DFT results

| Compound | Space group | Case | Theory | Result |
|---|---|---|---|---|
| Sr3Zr2RuO9 | P-3m1 | - | PBEsol | volume 13.3 Å^3/atom |
| HfZrS4 | P2/m | Sb_Hf, 1 in every 4 substituted | LDA | calculated width of the largest electronic gap close to EF 0.800 eV; calculated gap between the highest occupied and lowest unoccupied levels 0.000 eV |